| Formula | System | Theory | Shortest Hf-Ag bond length between adsorbate and surface [Å] | Shortest Cl-Ag bond length between adsorbate and surface [Å] | Largest Hf-Cl bond length change, adsorbed minus free molecule [Å] |
|---|---|---|---|---|---|
| HfCl₄ on an otherwise clean Ag(111) surface | molecularly adsorbed at 0.87 per nm² | r²SCAN+rVV10 | 2.76 | 2.74 | 0.158 |